Calculated properties

formula, case, functional, remark, height above the adsorbate-free surface's top heavy atom [Å]
"fluorinated monoclinic HfO2(-111), with 18.3 F per nm²", "F atom (in a molecule with no bond to the surface; bonded to Cl; F-Cl 1.60 Å) of intact adsorbed ClF3, coverage 0.76 per nm²", r²SCAN+rVV10, "the surface is metastable, as it has a lower form; partly dissociated, with a bond stretched by over 18%; a bond of the surface opens", 2.1